First-principles data

PET-OMat-S+D3(BJ) (machine-learned potential) gives Al₃GaInY₂P₇ in Cm a lowest optical phonon at the zone centre (negative if imaginary) of 17.49 cm⁻¹.

LDA gives Ti2Co8Zn3InGa2 in I4/mmm (on the lattice of Ti2Rh8Zn3InGa2) a calculated band gap of 0.00 eV.

r²SCAN+SOC predicts that Hf₃Y₄ in I4/mmm (remark: doubtful: the average over energy may be far from the value at the Fermi level itself, and can even change the other way) has a density of states within about 0.2 eV of the Fermi level of 1.432 states/eV per atom.

MACE-MPA-0 (machine-learned potential) predicts that Sn₂Al₄CoGd₂ in I4/mmm (remark: without LO-TO splitting) has a highest zone-center phonon of 378 cm⁻¹.

r²SCAN+D3(BJ) predicts that WSe₂ in P6̄m2 ((0001)-plane biaxial strain: +3%, cell clamped out of plane) has an electron effective mass of 0.44 electron masses.

r²SCAN+SOC gives CrB-type MnB (biaxial ε_∥ = +3%, (001) plane) a density of states within about 0.2 eV of the Fermi level of 0.339 states/eV per atom, a largest spin moment on one atom of 2.318 μB and a largest orbital moment on one atom, in size of 0.014 μB.

AM05 gives Cd₂BeMgTe₄ in P3m1 an electron effective mass of 0.12 electron masses.

HSE gives WTiRb₂N₄ in I4̄ (biaxial ε_∥ = +2%, (001) plane) a calculated band gap of 2.64 eV.

HSE gives La2RhPdB2N2 in C2 a density of states within about 0.4 eV of the Fermi level of 0.235 states/eV per atom.

GGA-PBEsol predicts that ZnPdCoO₄ in Imma has a volume of 10.4 Å³ per atom.

r²SCAN+rVV10 gives VMo₃Te₈ in Pmm2 a bulk modulus of 37 GPa.

r²SCAN+D3(BJ) gives CuZrF6 in I4/m a density of 3.596 g/cm³, a mean distance to the nearest neighbour of 1.948 Å, a lattice constant a of 5.462 Å, a lattice constant c of 8.322 Å and a shortest distance from Cu to another atom of 1.925 Å.

MACE-MPA-0 (machine-learned potential) predicts that Zn₃Fe₃Mn₂ in Pmmm has a lowest optical phonon at the zone centre (negative if imaginary) of 112.1 cm⁻¹.

GGA-PBEsol gives ZnFe₃ in Immm a formation energy of 0.05 eV per atom.

HSE predicts that AlPS2Se2 in P1 has a transverse speed of sound in a polycrystal of 2.240 km/s and an elastic Debye temperature of 251.8 K.

HSE06+D3 predicts that C₇H₉NO₂Se in P1 (-1.2% [001] uniaxial strain) has a calculated band gap of 5.22 eV.

GGA-PBEsol gives MgCoMn₂ in F4̄3m (remark: not the ground state) an elastic constant C12 of 122.8 GPa, an elastic constant C44 of 57.05 GPa, a largest spin moment on one atom of 3.269 μB and a Poisson's ratio (Hill average) of 0.402.

In the lab, Ca2SiO4 (Pnma) shows a formation enthalpy of -554 kcal/mol (γ, 298 K). MACE-MPA-0 (machine-learned potential) predicts that gamma-Ca₂SiO₄ has a formation energy of -3.23 eV per atom.

r²SCAN gives Al₃In₂N₃P₂ in R3m (using the Ga₂Al₃N₃P₂ cell parameters) a density of states within about 0.2 eV of the Fermi level of 0.078 states/eV per atom.

r²SCAN gives CdMoNbC in P3̄m1 a calculated band gap of 0.00 eV.

In the lab, unstrained Al (Fm-3m) shows a density of 2707 kg/m³ (293 K). r²SCAN predicts that dhcp Al (biaxial ε_∥ = +1.5%, (0001) plane) has a lattice constant a of 2.860 Å, a lattice constant c of 9.169 Å, a density of 2.759 g/cm³, a mean distance to the nearest neighbour of 2.825 Å, a shortest distance from Al to its first shell of neighbours of 2.825 Å and a longest distance from Al to its first shell of neighbours of 2.860 Å.

LDA predicts that SnGe₃Se₃Te in Pm has an electron effective mass of 0.41 electron masses.

GGA-PBEsol predicts that CrCo2 in Cm has a density of states within about 0.2 eV of the Fermi level of 1.311 states/eV per atom, a spin polarisation near the Fermi level of 3.67 % and a largest spin moment on one atom of 0.472 μB.

GGA-PBEsol predicts that Cu₂YLaSi₂ in P3̄m1 has a density of states within about 0.2 eV of the Fermi level of 0.358 states/eV per atom, a shear modulus (Hill average) of 58.36 GPa, a Young's modulus (Hill average) of 145.8 GPa, an elastic constant C11 of 200.1 GPa, an elastic constant C12 of 52.80 GPa and an elastic constant C13 of 69.90 GPa.